rev-vdW-DF2 predicts that trigonal Zn2SrSb2 in P-3m1, trigonal (+2.4% uniaxial strain parallel to [1-100]) has a DOS within ~0.2 eV of EF of 0.056 states/eV per atom. GGA-PBEsol predicts that monoclinic Nb3Hf2Te4 in Cm, monoclinic has an E_f of -0.58 eV atom⁻¹. GGA-PBEsol predicts that trigonal BiZnPbH in P3m1, trigonal has a lowest optical-branch frequency at the BZ center (negative for an imaginary mode) of -62.55 1/cm. GGA-PBEsol gives rhombohedral BiRbS2 in R-3m, rhombohedral a polycrystalline shear modulus in the Voigt-Reuss-Hill approximation of 23.68 GPa, a Hill Young's modulus EH of 59.75 GPa, an elastic stiffness constant C11 of 76.33 GPa, an elastic stiffness constant C12 of 21.56 GPa and an elastic stiffness constant C13 of 27.68 GPa. r²SCAN gives rhombohedral TaYMg2O6 in R3, rhombohedral (remark: doubtful) a harmonic average of the effective mass of holes over crystal directions of 3.537 mₑ. G0W0+BSE predicts that LiAs3O8 in C2/m (+3% biaxial strain in the (001) plane) has an electron–hole binding energy of the lowest direct excitonic state of 0.613 eV, a lowest bright exciton energy of 3.504 eV and a refractive index at 589 nm including excitonic effects of 1.851. rev-vdW-DF2 predicts that monoclinic TaPCl in Cm, monoclinic (+2% biaxial (001) strain at constant perpendicular cell length) has a DOS within ~0.2 eV of EF of 0.364 states/eV per atom, an E_strain of 8.413 meV per atom and a mean biaxial stress (tension positive) of 3.609 GPa. GGA-PBEsol predicts that Co2Ni3 in C2/m has an E_f of 0.00 eV atom⁻¹. r²SCAN gives Al3GaSe6 in Cm (-1.5% biaxial strain in the (001) plane) a volume per atom of 27.2 A^3/atom. SevenNet-0 (machine-learned potential) predicts that orthorhombic Al3Co3MoNb in Pmm2, orthorhombic has a lowest optical-branch frequency at the BZ center (negative for an imaginary mode) of -32.79 1/cm. LAK predicts that tetragonal SrKAs in P4/nmm, tetragonal has a volume per atom of 38.4 A^3/atom. BLYP predicts that tetragonal ZnAu5Ba in I-4m2, tetragonal has a DOS within ~0.2 eV of EF of 0.331 states/eV per atom. HSE predicts that cubic Ti3Te in Pm-3n, cubic (-1% uniaxial strain parallel to [001]) has a theoretical VBM–CBM gap of 0.00 eV. GGA-PBEsol predicts that monoclinic WSrBa2O6 in C2/m, monoclinic (+1.5% isotropic strain within the (010) plane) has a volume per atom of 15.9 A^3/atom. HSE12s gives SrFeCr2O8 in P-3m1 (+2% uniaxial strain along [11-20], other dimensions held) a net spin moment of 0.33 Bohr magnetons per atom. rVV10 gives monoclinic C4H3ClN2 in P21/c, monoclinic an average distance from the Cl site to its first coordination shell of 1.740 Å.